DFT results

PBEsol ΔSCF on r2SCAN+rVV10 geometries gives a surface Cu atom (bonded to 2 O, and to C and Mo of the adsorbate; 0.8 Å below the adsorbate-free surface's top heavy atom) beside intact adsorbed Mo(CO)6 on bare Cu2O(111) (coverage 0.81 per nm²) (remark: its lab check passed, but had no case like this; another termination may be more stable; the surface is metastable, as it has a lower form; partly dissociated, with a bond stretched by over 18%; includes a rearrangement of the slab; a bond of the surface opens; less sure for a transition metal in a compound) a copper 2p3/2 core-electron binding energy shift (ΔCEBE) from the same level in the substrate of 0.14 eV.